Computed values

[r2SCAN+rVV10] Tl2BaNbBr8 (space group P2/m): net moment = 0.00 μB/atom
[r2SCAN] Y4RuZn (space group C2/c): net moment = 0.04 μB/atom